Simulation summary

When CH<sub>3</sub>C(C)CC(CH<sub>3</sub>)CO adsorbed on the Ru (10-11) facet is calculated with rev-vdW-DF2, the closest C(ads)–Ru(surf) contact is 2.03 Å, the closest O(ads)–Ru(surf) contact is 2.10 Å, the maximum C–C bond distance in the adsorbate is 1.50 Å and the C–O bond distance in the adsorbate is 1.37 Å.